Ca₃AlP₃ [P2₁/c] by r2SCAN → density of states effective mass for electrons 0.97 m0, electron effective density of states (Nc) at room temperature 2.4e+19 cm⁻³, gap to the next-higher conduction band 0.00 eV, hole effective mass m_h* 0.76 m0, density-of-states mass m_d* for holes 0.89 m0, N_V (300 K) 2.1e+19 cm⁻³
Na₃VCl₆ [C2] by r²SCAN+U+rVV10 → density of states effective mass for electrons 4.8 m0, electron effective density of states (Nc) at room temperature 2.7e+20 cm⁻³, gap to the next-higher conduction band in the same spin channel 1.43 eV, E_CBM(opposite spin) − E_CBM 1.23 eV, hole effective mass m_h* 6.5 m0, density-of-states mass m_d* for holes 4.8 m0